DFT results

Crystal	Symmetry	Method	Excess enthalpy over a mechanical mixture of I-42m BeCu2GeS4 and I-42m BeCu2GeSe4 [meV atom⁻¹]
BeCu2GeS3Se	Cm, monoclinic	SOGGA	4.088